Simulation summary

Q: What does r²SCAN+rVV10//rev-vdW-DF2 give for the reaction PhMe* + O* → cyclo[C(CH2)CHCHCHCHCH]* + OH* on Mo(110) (remark: not checked against measurements)?
A: The reaction energy (each species adsorbed separately) is 0.25 eV.

Task: estimate the DFT-r2SCAN result for the (V_Ga–V_O) defect complex in monoclinic gallium(III) oxide (charge-state-specific ground-state geometry) (remark: not checked against measurements).
Answer: relaxation volume (charge 0) -4.2 Å³

Task: estimate the DFT-HSE06 result for a Hf atom (bonded to 6 O at 1.90 to 2.64 Å; 2.5 Å from the defect's centre; 0.8 Å into the monoclinic HfO2 from the interface) at an O vacancy (charge +1; spin moment 1 μB; 2.6 Å into the monoclinic HfO2 from the interface) in a stack of monoclinic-phase (001) HfO2 on top of a-SiO2 (remark: one small model of the interface).
Answer: intrinsic-atomic-orbital (IAO) charge of Hf (ground state) 1.53 e

Task: estimate the rev-vdW-DF2//r²SCAN+rVV10 result for the reaction C5H7O2* + H2O → Hacac + OH* at a full inhibitor layer of acetylacetone (enol) (bound by Hacac + NH2* → C5H7O2* + NH3; 3.4 per nm²) on a-Si3N4 with an areal density of 4.3 per nm² for NH2 and 4.3 per nm² for NH (A = 1.16 nm² per cell) (remark: r2SCAN+rVV10 missed its lab check on layers' densities and losses; its edge-sharing tetrahedra may be unusually reactive; one patch of a glass that a learned potential made; the slab has a lower form).
Answer: reaction energy (from the separated reactants to the adsorbed products) -0.87 eV, reaction energy (from the separated reactants to the separated products) -0.30 eV and desorption energy of the gaseous product 0.57 eV

Q: What does r²SCAN-D4//ωB97X-D3(BJ) give for the N-loss channel forming CH2⁻ in DEA to gaseous H2CN (parent molecule: methaniminyl radical) (remark: not checked against measurements)?
A: The thermochemical threshold energy at 0 K is 5.70 eV.

Q: What does r²SCAN molecular dynamics give for the recoil ejection of SiF from the surface of Cl/Si(100)-(2×1) (1 Cl per dimer atom, then Cl → F at 5.1 nm⁻²) (1.18 nm² cell, 0 K, one simulation of a 8.482 eV kick along the outward normal to the whole SiF unit, which is anchored by 3 Si-Si bonds and whose Si sits 1.93 Å below the top atom)?
A: The magnetic moment within the SiF's atomic spheres (at 9 fs) is 0.00 μB, the magnetic moment within the SiF's atomic spheres (at 18.85 fs) is 0.00 μB, the magnetic moment within the SiF's atomic spheres (at 30.7 fs) is 0.17 μB, the magnetic moment within the SiF's atomic spheres (at 45.44 fs) is 0.13 μB, the magnetic moment within the SiF's atomic spheres (at 61.2 fs) is 0.02 μB and the magnetic moment within the SiF's atomic spheres (at 80.99 fs) is 0.00 μB.

Task: estimate the r²SCAN+rVV10 result for polar orthorhombic (Pca21) HfO2 with Ni on 9.38% of the cation sites and compensating vacancies on 4.69% of the O sites (0 GPa, one Hf29Ni3O61 quasirandom supercell, spatially uniform +P to −P switching, tetragonal pathway) (remark: not checked against measurements; an electronic state is unsure).
Answer: energy of the reversed state relative to the start, with the dopants left in place 29.7 meV per formula unit and spontaneous polarization (half the charge switched along c) 43.7 μC/cm²

Task: estimate the DFT-r2SCAN result for an O atom (bonded to 3 In; 2.17 Å from the defect) at interstitial H (charge +1; as a hydroxyl; nearest metals Zn at 2.3 Å, In at 2.5 Å, Zn at 2.6 Å, In at 2.6 Å and In at 2.8 Å) in amorphous In-Ga-Zn oxide (In:Ga:Zn = 2:2:1) (remark: such values missed their lab check; a learned potential made the glass).
Answer: quadrupole coupling C_Q of ¹⁷O 5.14 MHz and field-gradient asymmetry η 0.61